Relaxed structures from a DFT study of interstitial Cr in HfZrO4 (P-1)

They can include metastable forms and reference structures, such as a clean host or a free molecule. Learned potentials proposed many of the starting structures, and made any amorphous part.

A periodic cell (CrHf24O96Zr24, atomic moments summing to 1.8 μB), relaxed in r2SCAN:
145
Lattice="4.2063 -10.4216 -5.2528 -4.2767 -10.3946 5.2606 -6.9153 -0.0147 -10.4522" pbc="T T T"
Zr -3.608 -10.652 -14.177
O -2.517 -9.073 -12.976
O -4.324 -11.309 -12.254
O -4.309 -6.101 -12.263
Zr -0.931 -10.203 -11.995
Hf -3.155 -12.821 -11.551
Hf -3.134 -7.611 -11.56
O -4.861 -13.913 -11.262
O -4.843 -8.686 -11.267
O -6.739 -16.915 -10.57
O -1.581 -11.706 -10.586
O -6.691 -6.476 -10.563
O -6.682 -1.291 -10.575
O -6.62 -11.741 -10.524
O -2.055 -9.148 -10.352
O -3.925 -17.373 -9.654
O -3.874 -6.954 -9.655
O -3.877 -12.188 -9.637
Hf -5.653 -18.439 -9.371
Hf -5.607 -13.255 -9.357
Hf -5.579 -8.021 -9.361
Hf -0.481 -8.033 -9.387
Hf -5.604 -2.834 -9.367
Zr -7.865 -15.853 -8.924
Zr -2.727 -15.849 -8.94
Zr -2.704 -10.651 -8.943
Zr -7.837 -5.441 -8.933
Zr -2.687 -5.438 -8.938
Zr -7.674 -10.624 -8.82
O -4.455 -14.77 -8.655
O -4.439 -9.567 -8.659
O 0.688 -9.546 -8.684
O -4.425 -4.342 -8.662
O -6.278 -16.982 -7.951
O -1.118 -11.781 -7.961
O -6.247 -6.565 -7.955
O -1.108 -6.574 -7.964
O -6.231 -1.368 -7.955
O -6.168 -11.835 -7.885
O -6.773 -14.284 -7.711
O -1.633 -14.266 -7.726
O -6.693 -9.052 -7.69
O -1.611 -9.064 -7.73
O -6.734 -3.859 -7.72
O 1.709 -11.293 -7.053
O -3.456 -16.479 -7.022
O -8.534 -11.296 -6.977
O -3.4 -11.283 -7.002
O -8.552 -6.094 -7.015
O -3.416 -6.092 -7.023
Zr -0.027 -10.202 -6.761
Zr -5.184 -15.399 -6.737
Zr -5.122 -10.201 -6.705
Zr -5.154 -4.995 -6.747
Hf -2.305 -17.993 -6.32
Hf -7.382 -12.824 -6.282
Hf -2.258 -12.81 -6.305
Hf -7.381 -7.597 -6.299
Hf -2.237 -7.599 -6.317
O 1.168 -8.687 -6.05
O -4.036 -19.06 -6.04
O -9.119 -13.88 -6.006
O -3.986 -13.876 -6.022
O -9.099 -8.677 -6.022
O -3.959 -8.662 -6.029
O -3.967 -3.48 -6.029
O -5.845 -16.89 -5.325
O -0.72 -16.887 -5.345
O -5.829 -11.692 -5.31
O -0.695 -11.691 -5.332
O -5.815 -6.49 -5.335
O -0.669 -6.5 -5.345
O -6.303 -14.338 -5.089
O -1.172 -14.334 -5.106
O -6.289 -9.136 -5.114
O -1.158 -9.142 -5.109
O -1.15 -3.957 -5.122
O -6.274 -3.937 -5.099
O -3.051 -17.335 -4.415
O -8.158 -12.166 -4.394
O -3.019 -12.15 -4.402
O 2.113 -12.152 -4.436
O 2.138 -6.965 -4.443
O -2.999 -6.947 -4.417
O -2.999 -1.747 -4.417
Hf -4.737 -13.23 -4.125
Hf 0.392 -13.222 -4.137
Hf -4.736 -8.004 -4.141
Hf 0.418 -8.035 -4.146
Hf -4.708 -2.821 -4.125
Zr -1.841 -15.834 -3.701
Zr -6.995 -10.626 -3.718
Zr -1.834 -10.624 -3.703
Zr -1.81 -5.44 -3.708
O -3.566 -14.734 -3.41
O 1.562 -14.741 -3.445
O -8.718 -9.545 -3.422
O -3.584 -9.531 -3.445
O 1.573 -9.546 -3.433
O -3.534 -4.332 -3.422
O -0.265 -16.981 -2.735
O -5.424 -11.775 -2.734
O -0.254 -11.755 -2.703
O -0.213 -6.57 -2.729
O -5.345 -6.544 -2.713
O -5.871 -14.262 -2.47
O -0.731 -14.254 -2.491
O -0.745 -9.06 -2.483
O -5.95 -8.993 -2.539
O -0.712 -3.847 -2.505
O -2.558 -16.492 -1.78
O -7.68 -11.261 -1.765
O -2.624 -11.325 -1.781
O -2.521 -6.074 -1.786
Zr -4.444 -10.203 -1.599
Zr -4.282 -15.387 -1.492
Zr 0.845 -15.4 -1.524
Zr 0.857 -10.196 -1.501
Zr -4.252 -4.974 -1.5
Zr 0.884 -4.977 -1.525
Hf -1.388 -18.011 -1.088
Hf -6.54 -12.807 -1.064
Hf -1.336 -12.802 -1.052
Hf -1.327 -7.565 -1.083
Hf -1.342 -2.382 -1.087
O -3.081 -13.879 -0.773
O -3.082 -8.654 -0.822
O -3.063 -3.452 -0.79
O -4.983 -11.733 -0.103
Cr -2.597 -10.404 0.011
O -0.3 -19.543 0.107
O -0.277 -14.347 0.12
O -5.501 -9.085 0.1
O -0.223 -9.082 0.13
O -0.256 -3.917 0.112
O -2.121 -12.154 0.846
O -2.122 -6.933 0.799
Hf -3.875 -13.247 1.11
Hf -3.866 -8.013 1.078
Zr -6.059 -10.617 1.528
O -2.68 -14.736 1.814
O -2.577 -9.489 1.808
O -4.456 -11.752 2.511
O -4.948 -9.058 2.731
Zr -3.369 -10.188 3.731

A periodic cell (CrHf24O96Zr24, charge -2, atomic moments summing to 1.7 μB), relaxed in r2SCAN:
145
Lattice="4.2063 -10.4216 -5.2528 -4.2767 -10.3946 5.2606 -6.9153 -0.0147 -10.4522" pbc="T T T"
Zr -3.616 -10.674 -14.185
O -2.506 -9.107 -12.97
O -4.305 -11.239 -12.268
O -4.288 -6.092 -12.264
Zr -0.91 -10.229 -11.98
Hf -3.169 -12.802 -11.559
Hf -3.13 -7.6 -11.568
O -4.948 -13.71 -11.4
O -4.859 -8.663 -11.276
O -1.562 -11.699 -10.585
O -6.757 -11.647 -10.592
O -6.698 -6.486 -10.573
O -6.676 -1.314 -10.573
O -6.659 -16.956 -10.535
O -2.05 -9.146 -10.36
O -3.917 -12.131 -9.692
O -3.879 -6.955 -9.661
Cr -5.15 -16.009 -9.54
Hf -5.7 -13.299 -9.467
Hf -5.655 -18.588 -9.352
Hf -5.608 -8.017 -9.371
Hf -0.481 -8.031 -9.393
Hf -5.59 -2.838 -9.371
Zr -2.731 -10.662 -8.964
Zr -7.786 -15.786 -8.936
Zr -2.672 -15.834 -8.921
Zr -7.846 -10.643 -8.94
Zr -7.834 -5.434 -8.923
Zr -2.686 -5.437 -8.948
O 0.681 -9.561 -8.701
O -4.45 -9.534 -8.666
O -4.423 -4.347 -8.661
O -4.311 -14.542 -8.57
O -6.289 -11.771 -7.963
O -1.129 -11.766 -7.98
O -6.231 -6.569 -7.958
O -1.107 -6.573 -7.971
O -6.229 -1.386 -7.951
O -6.22 -17.032 -7.936
O -6.775 -14.255 -7.66
O -1.584 -14.242 -7.725
O -6.754 -9.053 -7.713
O -1.613 -9.055 -7.741
O -6.735 -3.866 -7.724
O -3.386 -16.449 -6.967
O -8.589 -11.309 -7.019
O -3.436 -11.296 -7.034
O 1.701 -11.29 -7.044
O -8.547 -6.126 -7.014
O -3.41 -6.086 -7.028
Zr -5.17 -10.206 -6.756
Zr -0.031 -10.189 -6.772
Zr -5.145 -15.376 -6.73
Zr -5.153 -4.986 -6.739
Hf -2.272 -18.004 -6.318
Hf -7.388 -12.799 -6.307
Hf -2.256 -12.8 -6.325
Hf -7.378 -7.615 -6.295
Hf -2.251 -7.601 -6.325
O 1.166 -8.661 -6.082
O -4.008 -19.074 -6.046
O -9.109 -13.879 -5.998
O -3.962 -13.866 -5.99
O -9.101 -8.715 -6.005
O -3.966 -8.682 -6.045
O -3.93 -3.479 -6.033
O -0.694 -11.687 -5.365
O -5.793 -6.499 -5.357
O -0.678 -6.485 -5.356
O -5.83 -16.894 -5.313
O -0.703 -16.893 -5.327
O -5.813 -11.704 -5.334
O -6.293 -14.335 -5.08
O -1.175 -14.342 -5.138
O -6.278 -9.165 -5.109
O -1.146 -9.124 -5.13
O -6.25 -3.902 -5.127
O -1.144 -3.933 -5.114
O 2.15 -6.946 -4.464
O -3.024 -17.376 -4.401
O -8.132 -12.173 -4.387
O 2.113 -12.16 -4.444
O -3.004 -12.142 -4.413
O -2.997 -6.953 -4.426
O -2.972 -1.755 -4.408
O -8.044 -7.143 -4.287
Hf 0.444 -8.003 -4.17
Hf -4.723 -13.231 -4.122
Hf 0.388 -13.24 -4.15
Hf -4.733 -8.02 -4.138
Hf -4.697 -2.821 -4.135
Zr -1.83 -15.834 -3.706
Zr -6.934 -10.657 -3.686
Zr -1.82 -10.611 -3.722
Zr -1.801 -5.432 -3.714
O 1.579 -14.733 -3.468
O 1.579 -9.532 -3.466
O -3.578 -14.757 -3.433
O -8.693 -9.651 -3.396
O -3.559 -9.519 -3.439
O -3.531 -4.345 -3.438
O -0.233 -11.739 -2.758
O -0.266 -16.975 -2.72
O -5.355 -11.771 -2.711
O -5.273 -6.604 -2.675
O -0.203 -6.554 -2.747
O -0.785 -14.219 -2.565
O -0.766 -19.462 -2.502
O -5.873 -14.256 -2.473
O -5.871 -9.067 -2.483
O -0.721 -9.034 -2.506
O -0.719 -3.848 -2.502
O -2.557 -16.468 -1.782
O -2.558 -11.228 -1.819
O -2.502 -6.066 -1.787
O -7.654 -11.291 -1.745
Zr -4.284 -15.382 -1.501
Zr 0.833 -15.362 -1.502
Zr -4.275 -10.166 -1.507
Zr 0.861 -10.17 -1.531
Zr -4.253 -4.986 -1.506
Zr 0.902 -4.975 -1.549
Hf -1.374 -17.978 -1.06
Hf -6.493 -12.801 -1.053
Hf -1.392 -12.77 -1.129
Hf -1.348 -7.582 -1.084
Hf -1.34 -2.398 -1.09
O -3.163 -13.802 -0.843
O -3.079 -8.649 -0.797
O -3.061 -3.456 -0.806
O -4.954 -11.655 -0.096
O -0.522 -14.215 0.03
O -0.337 -19.585 0.094
O -5.396 -9.109 0.138
O -0.263 -9.101 0.118
O -0.243 -3.925 0.105
O -2.174 -12.074 0.779
O -2.108 -6.935 0.811
Hf -3.838 -13.206 1.095
Hf -3.83 -8.002 1.114
Zr -6.064 -10.614 1.543
O -2.673 -14.663 1.826
O -2.659 -9.507 1.817
O -4.487 -11.754 2.518
Zr -3.395 -10.193 3.713

A periodic cell (CrHf24O96Zr24, charge -4), relaxed in r2SCAN:
145
Lattice="4.2063 -10.4216 -5.2528 -4.2767 -10.3946 5.2606 -6.9153 -0.0147 -10.4522" pbc="T T T"
Zr -3.625 -10.692 -14.184
O -2.521 -9.151 -12.956
O -4.307 -11.23 -12.273
O -4.284 -6.091 -12.259
Zr -0.904 -10.237 -11.968
Hf -3.162 -12.809 -11.565
Hf -3.128 -7.608 -11.55
O -4.982 -13.653 -11.46
O -4.868 -8.665 -11.27
O -1.555 -11.693 -10.585
O -6.766 -11.645 -10.599
O -6.7 -6.495 -10.591
O -6.684 -1.319 -10.576
O -6.629 -16.98 -10.505
O -2.054 -9.152 -10.358
O -3.925 -12.103 -9.722
O -3.902 -6.948 -9.658
Hf -5.699 -13.331 -9.49
Cr -5.145 -16.043 -9.378
Hf -5.625 -8.011 -9.355
Hf -0.484 -8.014 -9.402
Hf -5.597 -2.851 -9.377
Hf -5.671 -18.635 -9.332
Zr -2.734 -15.84 -8.952
Zr -2.742 -10.66 -8.967
Zr -7.847 -5.458 -8.966
Zr -2.683 -5.429 -8.969
Zr -7.756 -15.775 -8.922
Zr -7.839 -10.641 -8.933
O 0.673 -9.579 -8.716
O -4.455 -9.517 -8.663
O -4.437 -4.349 -8.66
O -4.259 -14.448 -8.587
O -1.135 -11.754 -7.995
O -6.282 -11.733 -7.962
O -1.102 -6.565 -7.974
O -6.239 -6.534 -7.956
O -6.227 -17.117 -7.937
O -6.236 -1.413 -7.944
O -6.878 -14.187 -7.689
O -1.562 -14.228 -7.735
O -6.759 -9.013 -7.7
O -1.609 -9.042 -7.746
O -6.77 -3.887 -7.736
O -8.671 -6.302 -7.231
O -8.6 -11.316 -7.025
O -3.438 -11.277 -7.04
O 1.695 -11.296 -7.048
O -3.411 -6.087 -7.032
O -3.294 -16.419 -6.9
Zr -5.13 -15.43 -6.918
Zr -5.191 -10.185 -6.755
Zr -0.043 -10.197 -6.782
Zr -5.176 -4.996 -6.74
Hf -2.257 -18 -6.314
Hf -7.379 -12.798 -6.301
Hf -2.285 -12.812 -6.332
Hf -2.258 -7.596 -6.333
Hf -7.432 -7.541 -6.227
O -4.01 -19.068 -6.054
O 1.168 -8.663 -6.097
O -9.126 -13.876 -6
O -3.978 -13.837 -6.003
O -9.106 -8.748 -5.979
O -3.956 -8.685 -6.047
O -3.916 -3.487 -6.043
O -0.697 -11.691 -5.374
O -0.672 -6.487 -5.366
O -5.852 -16.92 -5.297
O -0.684 -16.897 -5.314
O -5.817 -11.694 -5.331
O -5.744 -6.535 -5.34
O -6.223 -3.859 -5.156
O -1.175 -14.352 -5.14
O -6.349 -14.314 -5.071
O -6.276 -9.174 -5.096
O -1.143 -9.134 -5.14
O -1.138 -3.937 -5.125
O 2.105 -12.17 -4.453
O 2.153 -6.953 -4.465
O -3.001 -17.407 -4.372
O -8.149 -12.173 -4.375
O -3.004 -12.15 -4.413
O -2.978 -6.97 -4.427
O -2.961 -1.768 -4.408
Hf -4.729 -13.265 -4.165
Hf 0.449 -8.01 -4.187
O -8.066 -7.22 -4.233
Hf 0.387 -13.266 -4.147
Hf -4.736 -8.019 -4.133
Hf -4.7 -2.83 -4.138
Zr -1.813 -15.839 -3.694
Zr -6.927 -10.667 -3.686
Zr -1.82 -10.629 -3.735
Zr -1.799 -5.438 -3.724
O 1.594 -14.732 -3.478
O 1.575 -9.541 -3.476
O -3.522 -4.354 -3.452
O -3.57 -14.768 -3.434
O -8.711 -9.701 -3.389
O -3.555 -9.536 -3.448
O -0.231 -11.751 -2.766
O -0.2 -6.565 -2.762
O -0.279 -16.997 -2.705
O -5.358 -11.789 -2.72
O -5.236 -6.626 -2.665
O -0.767 -14.242 -2.563
O -0.769 -19.477 -2.497
O -5.872 -14.27 -2.48
O -5.873 -9.083 -2.481
O -0.721 -9.05 -2.517
O -0.726 -3.851 -2.516
O -2.557 -16.467 -1.768
O -2.555 -11.244 -1.829
O -2.503 -6.072 -1.816
O -7.641 -11.289 -1.728
Zr 0.905 -4.971 -1.563
Zr -4.282 -15.383 -1.51
Zr -4.273 -10.182 -1.519
Zr 0.861 -10.171 -1.529
Zr -4.275 -4.998 -1.527
Zr 0.952 -15.398 -1.44
Hf -1.366 -17.976 -1.056
Hf -6.491 -12.813 -1.061
Hf -1.376 -12.788 -1.14
Hf -1.357 -7.589 -1.113
Hf -1.348 -2.408 -1.096
O -3.16 -13.802 -0.85
O -3.079 -8.673 -0.814
O -3.06 -3.474 -0.815
O -4.952 -11.66 -0.102
O -0.527 -14.228 0.029
O -0.356 -19.598 0.099
O -5.381 -9.123 0.145
O -0.271 -9.1 0.119
O -0.252 -3.926 0.079
O -2.136 -6.931 0.719
O -2.177 -12.068 0.774
Hf -3.833 -13.206 1.086
Hf -3.828 -8.003 1.113
Zr -6.069 -10.618 1.54
O -2.686 -14.671 1.816
O -2.653 -9.496 1.823
O -4.49 -11.761 2.511
Zr -3.397 -10.197 3.713

A periodic cell (CrHf24O96Zr24, charge -3, atomic moments summing to 0.8 μB), relaxed in r2SCAN:
145
Lattice="4.2063 -10.4216 -5.2528 -4.2767 -10.3946 5.2606 -6.9153 -0.0147 -10.4522" pbc="T T T"
Zr -3.615 -10.675 -14.177
O -2.51 -9.144 -12.959
O -4.303 -11.23 -12.265
O -4.286 -6.085 -12.243
Zr -0.903 -10.228 -11.971
Hf -3.158 -12.795 -11.558
Hf -3.123 -7.607 -11.553
O -4.954 -13.673 -11.432
O -4.863 -8.664 -11.27
O -1.549 -11.698 -10.582
O -6.76 -11.65 -10.589
O -6.7 -6.485 -10.569
O -6.682 -1.311 -10.566
O -6.641 -16.955 -10.506
O -2.048 -9.153 -10.355
O -3.913 -12.11 -9.708
O -3.889 -6.954 -9.654
Hf -5.688 -13.32 -9.478
Cr -5.169 -16.017 -9.387
Hf -5.61 -8.015 -9.364
Hf -0.481 -8.016 -9.394
Hf -5.59 -2.84 -9.366
Hf -5.656 -18.599 -9.344
Zr -2.726 -10.661 -8.959
Zr -2.675 -5.43 -8.968
Zr -7.773 -15.775 -8.903
Zr -2.7 -15.828 -8.909
Zr -7.839 -10.649 -8.93
Zr -7.837 -5.431 -8.918
O 0.678 -9.567 -8.7
O -4.446 -9.527 -8.66
O -4.427 -4.35 -8.661
O -4.259 -14.466 -8.564
O -1.128 -11.762 -7.981
O -6.275 -11.743 -7.953
O -6.232 -6.566 -7.954
O -1.099 -6.566 -7.964
O -6.245 -17.112 -7.924
O -6.227 -1.391 -7.943
O -6.876 -14.185 -7.679
O -1.569 -14.235 -7.721
O -6.756 -9.046 -7.709
O -1.61 -9.045 -7.739
O -6.735 -3.869 -7.722
O -8.592 -11.305 -7.015
O -3.427 -11.279 -7.027
O 1.7 -11.291 -7.037
O -8.54 -6.12 -7.009
O -3.405 -6.083 -7.03
O -3.33 -16.435 -6.929
Zr -5.162 -15.411 -6.879
Zr -5.17 -10.204 -6.753
Zr -0.037 -10.191 -6.768
Zr -5.149 -4.988 -6.737
Hf -2.26 -17.998 -6.309
Hf -7.382 -12.792 -6.294
Hf -2.279 -12.814 -6.315
Hf -7.379 -7.61 -6.288
Hf -2.251 -7.594 -6.325
O 1.17 -8.661 -6.078
O -4.003 -19.068 -6.042
O -9.13 -13.863 -5.992
O -3.97 -13.844 -5.989
O -9.101 -8.721 -6.007
O -3.964 -8.673 -6.043
O -3.923 -3.481 -6.032
O -0.693 -11.688 -5.359
O -5.793 -6.499 -5.353
O -0.674 -6.484 -5.352
O -5.841 -16.915 -5.298
O -0.685 -16.895 -5.31
O -5.811 -11.691 -5.323
O -6.337 -14.32 -5.082
O -1.171 -14.346 -5.126
O -6.278 -9.159 -5.102
O -1.144 -9.124 -5.127
O -6.247 -3.891 -5.136
O -1.14 -3.934 -5.111
O 2.154 -6.948 -4.451
O -3.005 -17.391 -4.377
O -8.144 -12.158 -4.371
O 2.112 -12.166 -4.434
O -3.004 -12.142 -4.401
O -2.99 -6.95 -4.422
O -2.967 -1.76 -4.404
O -8.063 -7.135 -4.305
Hf -4.727 -13.258 -4.153
Hf 0.448 -8.001 -4.167
Hf 0.389 -13.248 -4.14
Hf -4.731 -8.013 -4.133
Hf -4.698 -2.824 -4.13
Zr -1.819 -15.838 -3.692
Zr -6.923 -10.66 -3.678
Zr -1.819 -10.616 -3.722
Zr -1.797 -5.431 -3.707
O 1.578 -14.741 -3.457
O 1.576 -9.536 -3.465
O -3.566 -14.761 -3.424
O -8.681 -9.645 -3.384
O -3.556 -9.517 -3.437
O -3.523 -4.344 -3.433
O -0.233 -11.743 -2.753
O -0.255 -16.977 -2.693
O -5.351 -11.779 -2.709
O -5.249 -6.606 -2.67
O -0.203 -6.556 -2.741
O -0.772 -14.228 -2.55
O -0.767 -19.462 -2.493
O -5.87 -14.263 -2.474
O -5.866 -9.068 -2.478
O -0.719 -9.035 -2.5
O -0.724 -3.846 -2.495
O -2.55 -16.464 -1.765
O -2.553 -11.227 -1.813
O -2.498 -6.065 -1.779
O -7.646 -11.291 -1.737
Zr -4.282 -15.38 -1.499
Zr -4.272 -10.17 -1.505
Zr 0.861 -10.172 -1.525
Zr -4.259 -4.989 -1.505
Zr 0.904 -4.969 -1.541
Zr 0.863 -15.354 -1.447
Hf -6.486 -12.805 -1.054
Hf -1.389 -12.774 -1.125
Hf -1.348 -7.584 -1.079
Hf -1.343 -2.399 -1.082
Hf -1.367 -17.973 -1.044
O -3.162 -13.8 -0.839
O -3.078 -8.649 -0.792
O -3.06 -3.461 -0.798
O -4.951 -11.658 -0.093
O -0.518 -14.225 0.028
O -0.337 -19.583 0.102
O -5.387 -9.116 0.148
O -0.265 -9.104 0.124
O -0.252 -3.924 0.111
O -2.172 -12.079 0.785
O -2.103 -6.943 0.822
Hf -3.837 -13.206 1.101
Hf -3.828 -8.002 1.127
Zr -6.069 -10.615 1.547
O -2.688 -14.672 1.828
O -2.659 -9.512 1.82
O -4.489 -11.754 2.522
Zr -3.395 -10.194 3.716

A periodic cell (CrHf24O96Zr24, charge -1, atomic moments summing to 1.1 μB), relaxed in r2SCAN:
145
Lattice="4.2063 -10.4216 -5.2528 -4.2767 -10.3946 5.2606 -6.9153 -0.0147 -10.4522" pbc="T T T"
Zr -3.618 -10.652 -14.164
O -2.521 -9.072 -12.974
O -4.332 -11.316 -12.251
O -4.309 -6.101 -12.263
Zr -0.932 -10.202 -11.994
Hf -3.14 -7.615 -11.557
Hf -3.163 -12.818 -11.547
O -4.855 -13.927 -11.256
O -4.841 -8.682 -11.263
O -6.736 -16.917 -10.568
O -1.579 -11.705 -10.588
O -6.688 -6.464 -10.561
O -6.682 -1.29 -10.569
O -6.555 -11.764 -10.502
O -2.056 -9.149 -10.349
O -3.867 -6.951 -9.652
O -3.922 -17.381 -9.648
O -3.861 -12.205 -9.622
Hf -5.654 -18.443 -9.37
Hf -5.569 -8.017 -9.354
Hf -0.472 -8.036 -9.39
Hf -5.605 -2.832 -9.364
Hf -5.612 -13.257 -9.344
Zr -7.866 -15.852 -8.925
Zr -2.728 -15.847 -8.941
Zr -2.703 -10.652 -8.943
Zr -7.842 -5.444 -8.934
Zr -2.682 -5.437 -8.935
Zr -7.65 -10.624 -8.828
O -4.457 -14.782 -8.653
O -4.437 -9.574 -8.662
O 0.696 -9.54 -8.686
O -4.423 -4.342 -8.66
O -6.279 -16.986 -7.951
O -1.114 -11.782 -7.962
O -6.247 -6.557 -7.953
O -1.107 -6.577 -7.965
O -6.234 -1.369 -7.952
O -6.13 -11.85 -7.86
O -6.783 -14.293 -7.708
O -1.632 -14.264 -7.725
O -1.607 -9.064 -7.732
O -6.675 -9.034 -7.684
O -6.733 -3.857 -7.718
O 1.719 -11.292 -7.06
O -3.452 -16.469 -7.021
O -8.517 -11.294 -6.977
O -3.386 -11.268 -6.993
O -8.555 -6.095 -7.015
O -3.417 -6.092 -7.022
Zr -0.017 -10.202 -6.772
Zr -5.182 -15.403 -6.734
Zr -5.127 -10.204 -6.704
Zr -5.159 -4.997 -6.748
Hf -2.299 -17.994 -6.33
Hf -7.375 -12.823 -6.28
Hf -2.257 -12.806 -6.306
Hf -7.381 -7.596 -6.3
Hf -2.235 -7.601 -6.318
O -4.05 -19.045 -6.053
O -9.117 -13.879 -6.005
O -3.988 -13.869 -6.027
O -9.095 -8.676 -6.021
O -3.958 -8.659 -6.032
O 1.173 -8.691 -6.048
O -3.974 -3.484 -6.031
O -5.845 -16.887 -5.324
O -0.716 -16.886 -5.344
O -5.826 -11.688 -5.301
O -0.696 -11.689 -5.333
O -5.815 -6.493 -5.335
O -0.667 -6.505 -5.345
O -6.303 -14.336 -5.088
O -1.174 -14.333 -5.108
O -6.29 -9.14 -5.119
O -1.158 -9.142 -5.115
O -1.152 -3.968 -5.122
O -6.273 -3.941 -5.099
O -3.055 -17.324 -4.418
O -8.158 -12.169 -4.389
O -3.023 -12.152 -4.404
O 2.108 -12.148 -4.438
O 2.14 -6.969 -4.442
O -3 -6.949 -4.417
O -3.003 -1.751 -4.419
Hf -4.736 -13.232 -4.122
Hf 0.386 -13.219 -4.135
Hf -4.741 -8.007 -4.141
Hf 0.417 -8.038 -4.144
Hf -4.703 -2.818 -4.127
Zr -1.835 -15.839 -3.7
Zr -6.989 -10.624 -3.717
Zr -1.848 -10.618 -3.699
Zr -1.81 -5.443 -3.709
O -3.563 -14.734 -3.409
O 1.561 -14.736 -3.444
O -8.73 -9.559 -3.429
O -3.601 -9.535 -3.445
O 1.562 -9.547 -3.424
O -3.533 -4.333 -3.421
O -0.266 -16.99 -2.733
O -5.442 -11.794 -2.738
O -0.262 -11.75 -2.704
O -0.212 -6.568 -2.728
O -5.334 -6.536 -2.714
O -5.985 -8.98 -2.559
O -5.871 -14.272 -2.47
O -0.729 -14.245 -2.492
O -0.766 -9.052 -2.494
O -0.712 -3.849 -2.504
O -2.555 -16.497 -1.78
O -7.68 -11.254 -1.76
O -2.652 -11.32 -1.784
O -2.516 -6.069 -1.783
Zr -4.466 -10.207 -1.59
Zr -4.275 -15.383 -1.489
Zr 0.839 -15.395 -1.524
Zr 0.818 -10.2 -1.484
Zr -4.251 -4.976 -1.499
Zr 0.885 -4.974 -1.523
Hf -1.381 -18.015 -1.089
Hf -6.55 -12.812 -1.069
Hf -1.326 -7.566 -1.077
Hf -1.341 -2.38 -1.087
Hf -1.329 -12.768 -1.034
O -3.08 -13.874 -0.777
O -3.073 -8.651 -0.825
O -3.064 -3.448 -0.79
O -5.014 -11.763 -0.114
Cr -2.59 -10.401 0.006
O -0.299 -19.545 0.109
O -0.279 -14.349 0.121
O -5.558 -9.065 0.083
O -0.195 -9.051 0.144
O -0.258 -3.913 0.113
O -2.131 -12.154 0.848
O -2.122 -6.937 0.805
Hf -3.874 -13.244 1.104
Hf -3.871 -8.043 1.063
Zr -6.023 -10.615 1.514
O -2.683 -14.74 1.812
O -2.55 -9.496 1.807
O -4.437 -11.76 2.522
O -4.94 -9.063 2.732
Zr -3.354 -10.195 3.726
